First-principles data

- LaAlO₃ (amorphous), reaction Al-O + HF → Al-F + H-O of one molecule with one Al-O bond, final state for a typical Al–O bond (1.79 Å), Al coordinated by 4 O, leaving O coordinated by 2 Al and 1 La, angles to the bond 93° and 126°: r2SCAN+rVV10 (remark: a learned potential made the glass; other bonds change too; the molecule falls apart with no barrier; the attacked bond doesn't fully break) distance from the attacked Al to the leaving O 2.12 Å, distance from the attacked Al to the molecule's F 1.79 Å, distance from the molecule's F to the transferred H 2.16 Å, distance from the leaving O to the transferred H 1.00 Å